DFT results

(001) CdSb surface [Pbca], 12.8 Å thick film
functional: r2SCAN
remark: doubtful: it includes the strain energy of another functional's geometry
surface energy: 0.35 J/m²

(11-20) Al4InSb5 surface [R3m], 8.9 Å thick film
functional: revPBE
remark: doubtful: it includes the strain energy of another functional's geometry
surface energy: 0.43 J/m²

rock-salt CaTe [Fm-3m], (110) surface, 11.1 Å film
functional: LAK
remark: doubtful: it includes the strain energy of another functional's geometry
surface energy: 0.67 J/m²

(010) Zn3Hg2SeTe4 surface [Imm2], 6.5 Å thick film
functional: LDA
surface energy: 0.38 J/m²

(001) arsenopyrite-type RuSbS surface, 11.5 Å thick film
functional: PBEsol
surface energy: 1.29 J/m²

(110) LaB6 surface [Pm-3m], 5.8 Å thick film
functional: PET-OMat-S (machine-learned potential)
surface energy: 2.44 J/m²

(100) GaPO4 surface [I-4], 4.9 Å thick film
functional: r2SCAN
remark: doubtful: it includes the strain energy of another functional's geometry
surface energy: 1.01 J/m²

(001) Cu3Ni2 surface [Immm], 6.2 Å thick film
functional: PBEsol
surface energy: 2.04 J/m²